Computed values

[rev-vdW-DF2] CH₂OH* → CH₂* + OH* on Si/Ti-terminated Ti₅Si₃(0001) (remark: the program warned about an electronic state): C-O distance in the transition state (breaking bond) = 1.79 Å, magnitude of the transition state's imaginary frequency (rigid slab) = 421 cm-1, net Bader charge on the adsorbate in the transition state = -0.89 e, zero-point correction to the forward barrier = -0.06 eV
[rev-vdW-DF2] bare Cu2O(111), ordered monolayer of the thiol C11H22S (R-SH → RS* + H*, R = undec-10-enyl, H* on a surface anion) (remark: this kind of calculation missed its lab check; a non-stoichiometric surface may be more stable; at one density or more, the molecules pull a cation off the surface, and may etch it; at one density or more, includes a rearrangement of the surface): packing density with the lowest energy per molecule (out of 3.23 and 4.84) = 3.23 molecules/nm²
[LAK on r2SCAN geometries] reduced-density amorphous InGaZnO₄ (ρ = 5.53 g cm⁻³), In atom (bonded to 5 O; to 6 O without the defect; 2.56 Å from the defect) at an O vacancy holding one H (charge +1; as H on metal; the missing O was bonded to 3 In and 1 Ga; nearest metals Ga at 1.9 Å, In at 2.5 Å, In at 2.5 Å, In at 2.6 Å and Ga at 3.3 Å) (remark: such values missed their lab check, which had only other elements; a learned potential made the glass): quadrupole coupling C_Q of ¹¹⁵In = 142 MHz
[LAK on r2SCAN geometries] a-InGaZnO (In:Ga:Zn = 1:1:2), O atom (bonded to 1 In, 1 Ga and 2 Zn at 1.96 to 2.28 Å), pristine, quenched model 6 (remark: such values missed their lab check; a learned potential made the glass): quadrupole coupling C_Q of ¹⁷O = -2.54 MHz
[PBE0-D3(BJ)//ωB97X-D3(BJ)] dissociative electron attachment to gas-phase SiCl₂(NH₂) yielding SiCl(NH₂)⁻ + Cl (remark: not checked against measurements): thermochemical threshold energy at 0 K = 2.58 eV
[RPBE on rescaled r2SCAN geometries] titanium mononitride in Fm-3m, Oᵢ, most stable position, O coordination: 4 Ti + 4 N, O precursor: H₂O, by-product: H₂ (remark: not checked against measurements): solution energy (without zero-point energy) = 4.71 eV, solution energy (with zero-point energy from r2SCAN) = 4.55 eV
[CCSD(T)//ωB97X-D3(BJ)] gas-phase dissociative electron attachment e⁻ + SnMe2F → SnMe2 + F⁻ (remark: not checked against measurements): thermochemical threshold energy at 0 K = 0.67 eV
[HSE] LaRhGe₂ in Cmcm, relaxed using the r2SCAN functional, c the shortest axis and b the longest: ballistic conductance per area (across the (111) plane) = 0.587 ×10¹⁵ S/m²
[r²SCAN] monoclinic gallium(III) oxide, N_O-Ti_Ga pair, ground-state configuration in each charge state (remark: not checked against measurements): relaxation volume (charge 0) = 2.7 Å³, slope of the formation energy with tensile biaxial strain in the (001) plane (charge 0) = -53 meV/%, slope of the formation energy with tensile strain under uniaxial stress along [100] (charge 0) = -18 meV/%
[r²SCAN] amorphous In-Ga-Zn oxide (In:Ga:Zn = 1:4:1), O atom (bonded to 2 Ga and 1 Zn; 2.70 Å from the defect) at an O vacancy (charge 0; the missing O was bonded to 1 In and 1 Ga; nearest metals Ga at 1.6 Å, In at 1.7 Å, Ga at 2.8 Å, Zn at 3.0 Å and Ga at 3.7 Å) (remark: such values missed their lab check; a learned potential made the glass): quadrupole coupling C_Q of ¹⁷O = 5.19 MHz, field-gradient asymmetry η = 0.55
[rev-vdW-DF2//r2SCAN+rVV10] AlN(0001) with 3/4 ML NH₂ and 1/4 ML NH₃ on the top-layer Al atoms, reaction RuCpEt(CO)2 → Ru(C5H5)Et(CO)* + CO (RuCpEt(CO)2 = dicarbonyl(cyclopentadienyl)(ethyl)ruthenium), supercell area of 1.00 nm² (remark: not checked against measurements; the polar slab has an unscreened field): reaction energy (from the separated reactants to the adsorbed products) = 1.20 eV, reaction energy (from the separated reactants to the separated products) = 1.38 eV, desorption energy of the gaseous product = 0.18 eV
[PBE0-D3(BJ) on r2SCAN+rVV10 geometries] organosilicate glass (SiCOH) with CH2 as a quarter of its bridges (modelled as Si32C16O48H32), one NO molecule, at one cell's bottleneck, in a ring of 7 Si, 1 C and 6 O atoms, centred 2.06 Å from the nearest atom of the undisturbed glass, closest contact O to H 2.13 Å (remark: not checked against measurements; the glass is a bond-switching model; the search can miss sites where the gas takes an electron or reacts): barrier to permeation (highest point of the easiest path through the glass, relative to the free gas) = 0.87 eV, barrier to diffusion (highest point of the easiest path through the glass, relative to the lowest site) = 1.15 eV
[ωB97M-V//r2SCAN+rVV10] aniline adsorbed on fluorinated bixbyite Y2O3(111), with 3.1 bridging F per nm², not dissociated, surface concentration 0.52E14 cm-2 (remark: not checked against measurements): adsorption energy (negative if bound) = -1.86 eV
[transition-state theory on r2SCAN+rVV10] clean (0001) surface of ruthenium, triethylaluminium adsorbed on a full inhibitor layer of aniline (bound by aniline → C6H6N* + ½ H2; 1.9 per nm²), 10 Pa gas pressure, 1.57 nm² cell (remark: not checked against measurements; with estimated vibrations): log10 of the equilibrium fractional coverage by the intact molecule, ignoring reactions (250 °C) = 0.0
[r²SCAN] rhodium metal in Fm-3m, hydrostatic tensile loading (remark: run without spin, though a magnetic state lies lower at the highest stress): volume change (at 0.8% mean linear strain) = 2.4 %, volume change (at 2% mean linear strain) = 6.1 %, volume change (at 4% mean linear strain) = 12.5 %, volume change (at 6% mean linear strain) = 19.1 %, volume change (at 8% mean linear strain) = 26.0 %
[B3LYP-D4/C-PCM with no outer waters] [Ti(H₃SiO₄)(OH)₂(H₂O)₃]⁺ in aqueous solution, distorted octahedral, singlet, ligand bound by 1 O, protonated at O ×3; ligand, in any protonation state: silicate: O-H bond length of the most positive H = 0.972 Å, zero-point energy = 387.4 kJ/mol, coordination number of Ti = 6